Computed values

Within r²SCAN, the hydrogen–nitrogen complex (H_i–N_i) in monoclinic HfO2 in P2_1/c (μ_tot(q = +3) = 1 μB, μ_tot(q = +2) = 0 μB, q = +2 in a metastable atomic configuration) (remark: the pair isn't bound at some charges; the host also self-traps holes; such energies were too low in their lab check) is found to have a vertical photoionization energy (hole release from charge +3) of 2.98 eV.